First-principles data

formula	space group	system	method	electron affinity by DD-RSH-CAM [eV]	ionisation energy by DD-RSH-CAM at the most stable face [eV]
Ca1 I2 N2 Sr3 (31-1)	Cm, No. 8	-	DD-RSH-CAM, as a correction to r2SCAN	1.20	4.67
Al2 Ga1 N3 (101)	Cm, No. 8	-	DD-RSH-CAM, as a correction to r2SCAN	1.61	7.06
MgHgSe2	Pmn21	(010) surface	DD-RSH-CAM, as a correction to r2SCAN	4.75	6.52